Calculations on cobalt segregated at the Ru(0001)∥N-terminated wz-AlN(000-1) coincidence interface (1 solute per 0.76 nm², 4:3 surface unit cell match, twist angle 30°, AlN strain 0.5% and 0.5%) with GGA-PBEsol (remark: the same calculation in r2SCAN missed its lab check; an idealized interface, with no sites tried inside the AlN) yield a Rice-Wang change in work of separation per solute atom, solute on the Ru fracture surface (negative if embrittling) of 0.04 eV. With r2SCAN meta-GGA, we obtain for shear displacement of 1/6[11-2] across the (111) slip plane in InSb [F-43m, No. 216] (glide set, εxx = εyy = −2% with z along the slip-plane normal) a magnitude of the slip vector of 2.623 Å. Calculations on the second transition state in the aqueous cleavage of the Ti-N bond of Ti(OH)3-NH2 (a cluster model of the oxidised surface of a nitride of Ti) by H3PO4 (3 further explicit waters, etchant at 1 mol/L, a path on which the metal first binds the new group; at this point: Ti-O forms) with B3LYP-D4/C-PCM yield a Ti–N_LG distance (LG: leaving group) of 2.184 Å, an imaginary frequency magnitude of 95 cm⁻¹, a length of the partially formed Ti-O bond of 2.878 Å and a forming bond–leaving group bond angle of 85 deg. Calculations on an O atom (bonded to 2 In and 1 Zn at 1.89 to 2.11 Å) in amorphous In-Zn oxide (In:Zn = 1:2) (defect-free, quenched sample 1) with r2SCAN meta-GGA (remark: such values missed their lab check; a learned potential made the glass) yield a C_Q(¹⁷O) of 4.82 MHz and a quadrupolar asymmetry parameter ηQ of 0.12. With RPBE//rev-vdW-DF2, we obtain for Al–Cl bond cleavage in Al(N(CH3)2)2Cl* to give Al(N(CH3)2)2* and Cl* on the Al-terminated (110) surface of Al3Ti an Ea from the adsorbed reactant of 0.37 eV and an ETS − E(gas-phase reactant) of -0.94 eV. Calculations on SiI3OC(CH3)(CHC(CH3)(O)) adsorbed on Ru/Si-terminated CsCl-type RuSi(110) with detailed balance with unit sticking on rev-vdW-DF2 (remark: this method missed its lab check on binding energies; a lower, chelated state may have been missed) yield a log10 of the desorption rate constant in s⁻¹ at 200 °C of 2.4, a log10 of the desorption rate constant in s⁻¹ at 300 °C of 5.5 and a log10 of the desorption rate constant in s⁻¹ at 400 °C of 7.6. With r2SCAN meta-GGA, we obtain for V_{Ge} in zinc-blende Si0.5Ge0.5 (alloy with ordered site occupancy, spin-only moment 0 μ_B at charge state 0, 1 μ_B at charge state -1) (remark: the same atoms are lower as another defect; the spin is unsure; such energies were too low in their lab check) a vertical emission energy for radiative electron capture at charge state 0 of 0.34 eV, a vertical absorption energy for exciting an electron from the defect at charge -1 to the conduction band of 0.52 eV, an Eem for hole capture at q = -1 (vertical, if radiative) of 0.25 eV and a vertical absorption energy for exciting a valence band electron to the defect at charge 0 of 0.43 eV. Calculations on a single gas-phase pair of neutral C and La atoms (lowest electronic state found, unrestricted calculation) with scalar-relativistic ωB97M-V (remark: unlike r2SCAN's) yield a number of unpaired electrons (nα − nβ) at r = 0.25 Å of 1. With HSE06 on r2SCAN geometries, we obtain for an O atom (neighbours Ga at 1.83 Å (which has 4 O), Zn at 1.98 Å (4 O), In at 2.16 Å (5 O), In at 2.57 Å (5 O); 3.87 Å from the defect) at an O vacancy (charge +2; the missing O was bonded to 3 In and 1 Zn; nearest metals Zn at 1.9 Å, In at 2.3 Å, In at 2.4 Å, In at 2.6 Å and In at 3.4 Å) in amorphous 3:1:2 indium-gallium-zinc oxide (remark: such values missed their lab check; a learned potential made the glass; includes a lasting rearrangement of the glass) a C_Q(¹⁷O) of -3.94 MHz and a quadrupolar asymmetry parameter ηQ of 0.49. With r2SCAN-D4//ωB97X-D3(BJ), we obtain for the gas-phase dipolar dissociation e⁻ + MnH(CO)4 → MnH(CO)3⁻ + CO⁺ + e⁻ (remark: not checked against measurements; the double hybrid and the other functionals disagree) a thermochemical threshold at 0 K of 13.75 eV. With rev-vdW-DF2, we obtain for W((CH3)3CN)2 adsorbed on W(110) (remark: this method missed its lab check) an energy of formation from W(s), CH4(g), NH3(g) and H2(g) of 3.14 eV. With RPBE//rev-vdW-DF2, we obtain for the reaction Al(hfac)(CH3)* → Al(CH3)* + hfac* on Al-terminated θ-CuAl2(001) (hfac: hexafluoroacetylacetonate) (remark: the saddle has no imaginary mode on a rigid slab; the barrier may be too low, as DFT didn't follow the whole path) an Ea from the adsorbed reactant of 1.35 eV. Calculations on OH adlayer on the Rh(211) surface (lateral cell area: 1.07 nm²) with r2SCAN+rVV10//rev-vdW-DF2 (remark: the slab's lower magnetic state isn't used) yield an average formation energy per adsorbate with respect to H2O and H2 gases, 0.9 adsorbates/nm² of -0.70 eV, an average formation energy per adsorbate with respect to H2O and H2 gases, 3.7 adsorbates/nm² of -0.57 eV, an average formation energy per adsorbate with respect to H2O and H2 gases, 5.6 adsorbates/nm² of -0.46 eV, an average formation energy per adsorbate with respect to H2O and H2 gases, 7.5 adsorbates/nm² of -0.39 eV, an average formation energy per adsorbate with respect to H2O and H2 gases, 11.2 adsorbates/nm² of -0.30 eV and an average formation energy per adsorbate with respect to H2O and H2 gases, 15.0 adsorbates/nm² of -0.16 eV. With rev-vdW-DF2//r2SCAN+rVV10, we obtain for the etch step HF(g) → HF (on 1 Ni) (HF splitting its H-F bond, starting over Ni and O) on bare NiO(100) surface (A = 1.38 nm² per surface cell) (remark: not checked against measurements; no Hubbard U) an energy of the lowest-lying product found for the same dissociation relative to the separated reactants (connectivity may differ from that written) of -0.51 eV. With r2SCAN meta-GGA, we obtain for the Σ3 (77-2)//(1 1 10) asymmetric tilt boundary about [1-10] in body-centered cubic niobium a minimum Nb-Nb distance of 2.49 Å. With HISS, we obtain for V_{Si} in Si2N2O [Cmc21, No. 36] (total spin moment of 1 μB in the -1 charge state and 0 μB in the -2 charge state, with a metastable structure in the -1 charge state) (remark: one charge is never the lowest (negative U); such values missed their lab check) a vertical emission energy for radiative electron capture at charge state -1 of 3.40 eV, a vertical absorption energy for exciting an electron from the defect at charge -2 to the conduction band of 5.81 eV, an Eem for hole capture at q = -2 (vertical, if radiative) of 1.62 eV and a vertical absorption energy for exciting a valence band electron to the defect at charge -1 of 4.03 eV. With HSE06 hybrid DFT, we obtain for an O vacancy holding one H (charge 0; as H on metal; the missing O was bonded to 1 In, 1 Ga and 2 Zn; nearest metals Ga at 1.9 Å, Zn at 2.4 Å, Zn at 2.5 Å, In at 2.9 Å and Ga at 3.4 Å) in amorphous InGaZnO4 (cooled at 270 K/ps) (remark: not checked against measurements; a learned potential made the glass) an energy relative to the average of the two neighboring charge states (positive if this form is never stable) of 0.45 eV. With PBEsol + Boltzmann transport with a constant relaxation time, we obtain for MgCu2-type YNi2 (structure optimized with r2SCAN) (remark: the same calculation in r2SCAN missed its lab check on Hall coefficients for a constant mean free path; the mean Hall coefficient's sign depends on the scattering that is assumed) an ordinary Hall coefficient for ωcτ ≪ 1 at 295 K (RH < 0 for electrons) of 2.79 ×10⁻¹⁰ m³/C. Calculations on gaseous ZnMe2(NCMe)⁻ (doublet, anion of: (acetonitrile)dimethylzinc) with ωB97X-D3(BJ) (remark: the ion is at best metastable) yield a q_Hirshfeld(Zn) of 0.39 e, a Hirshfeld partial charge on each Me ligand of -0.40 e, a Hirshfeld charge on the acetonitrile ligand of -0.59 e, a Hirshfeld Nα − Nβ for the Zn atom of 0.05, a Hirshfeld spin population of each methyl group bound to the central atom of 0 and a Hirshfeld spin population on the acetonitrile ligand of 0.94. Calculations on polar o-ZrO2 with 6.25% of the cations replaced by Sc and 1.56% of the O sites left vacant as compensation ((001) layer biaxially strained by -1%, one Zr30Sc2O63 quasirandom cell, no configurational averaging) with r2SCAN+rVV10 (remark: not checked against measurements) yield an average clamped static dielectric constant of 24.0, an out-of-plane static dielectric constant at fixed strain of 27.0, a mean optical dielectric constant of 5.01, a clamped static relative permittivity along a (long axis) of 20.4, an ε22(0), electronic plus ionic, at fixed strain of 24.7 and a static relative permittivity εr along the polar c-axis at constant strain of 27.0. Calculations on the reaction CH2C(CH2)NH* → CH2C(CH2)N* + H* on Ni-terminated δ-Ni2Si(100) (axes b < a < c) with rev-vdW-DF2 (remark: not checked against measurements) yield an energy of reaction with all species adsorbed separately of 0.15 eV. With PBEsol on HSE06 geometries, we obtain for the Ga_{Si}–Fe_{i} complex in diamond cubic Si [Fd-3m, No. 227] (charge 0, spin 3/2, about C3v symmetry, nucleus: Fe with 9 Si at 2.44 to 2.80 Å and 1 Ga at 2.49 Å, part of the defect and with the most spin) a Voronoi atomic spin population ρ of 2.224 electrons. Calculations on gaseous MoCl3(NMe2)⁺ (doublet, cation of: trichloro(dimethylamido)molybdenum) with ωB97X-D3(BJ) yield an energy of zero-point vibrations of 2.376 eV. Calculations on the gas-phase reaction SiI3OCH(CH3)2 → CH3CHCH2 + SiI3OH with PBE0-D3(BJ) yield a transition-state imaginary frequency, given as a positive number of 1124 cm⁻¹, a length of the breaking C-H bond in the transition state of 1.223 Å, a length of the breaking C-O bond in the transition state of 2.263 Å and an O–H distance in the transition state, forming bond of 1.519 Å. With ωB97X-D3(BJ), we obtain for an intermediate of the gas-phase silylation Rh(hfac)(CO)2 + Si2H6 → Rh(SiH3)(CO)2 + SiH3OC(CF3)(CHC(CF3)(O)) (singlet, whose only reacting bonds are the old Rh-O and the new Rh-Si; hfac: hexafluoroacetylacetonate) an entropy minus the summed entropies of the isolated reactants, all at 1 bar and 298 K of -153.0 J/(mol K), a d(Rh–Si) of the additional bond between the reactants of 2.35 Å, a Rh-Si Mayer bond order (extra bond between the reactants) of 0.87 and a q_Hirshfeld (first reactant fragment) of 0.10 e. Calculations on interstitial F in rhombohedral Sb2Te3 [R-3m] with HSE06 hybrid DFT yield a nearest-neighbor F-Sb distance (charge state -1) of 2.03 Å. Calculations on gaseous ZrI with PBE0-D3(BJ) (remark: spin-orbit coupling is treated only roughly) yield an electric dipole moment of 4.14 D, a highest occupied molecular orbital eigenvalue, ε_HOMO of -5.02 eV, a calculated E_LUMO − E_HOMO of 2.93 eV, an E_ZPVE of 1.3 kJ mol⁻¹, a standard-state entropy at 298 K of 272 J/(mol K) and a harmonic wavenumber of the strongest infrared band of 212 cm⁻¹. Calculations on XeF2 adsorbate on Si–CH3-functionalized α-cristobalite SiO2(101) (Si–CH3: 4.9 nm⁻²) (undissociated, 0.61 molecules/nm²) with r2SCAN+rVV10 (remark: not checked against measurements; at best metastable, as a reacted form is lower in r2SCAN+rVV10) yield an adsorption energy (negative if bound) of -0.30 eV. With DD-r2SCAN, we obtain for the Ti_{Si}–V_{C} complex in 4H-SiC (hk pair with h on the C sublattice and k on the Si sublattice, net magnetic moment 1 μB when the charge is +1 and 0 μB when it is 0) (remark: the spin is unsure; a lower electronic state was found; from an extrapolated curve; such barriers missed their lab check, and real ones can be far lower) a classical thermal barrier for electron capture from the 1D configuration-coordinate model, starting charge state +1 of 1.48 eV. With DD-RSH-CAM, we obtain for P_{N} in 2H-AlN (remark: this charge state isn't settled) a nearest-neighbor P-N distance (charge state +6) of 1.70 Å, a distance of the P atom from the lattice site, charge +6 of 1.64 Å, a nearest-neighbor P-N distance (charge state +2) of 1.89 Å, a distance of the P atom from the lattice site, charge +2 of 0.45 Å, a nearest-neighbor P-Al distance (charge state +1) of 2.21 Å and a distance of the P atom from the lattice site, charge +1 of 0.01 Å. Calculations on an O atom (bonded to 3 In and 1 Ga; 3.02 Å from the defect) at an O vacancy (charge 0; the missing O was bonded to 1 In, 2 Ga and 1 Zn; nearest metals In at 1.4 Å, Ga at 1.8 Å, Zn at 2.5 Å, Ga at 2.5 Å and Ga at 3.5 Å) in amorphous In-Ga-Zn oxide (In:Ga:Zn = 1:2:1) with HSE06 on r2SCAN geometries (remark: such values missed their lab check; a learned potential made the glass; the sign means little, as η is near 1) yield a C_Q(¹⁷O) of -2.25 MHz. Calculations on the reaction Ni(acac)2(g) + 2/3 Si3H8(g) → NiSi2(s) + 3 C2H2(g) + 4 CO(g) + 20/3 H2(g) (acac: acetylacetonate) with ωB97M-V with measured sublimation enthalpies and rev-vdW-DF2's formation energy of the solid (remark: this method missed its lab check) yield a ΔHr at 298 K of 8.94 eV.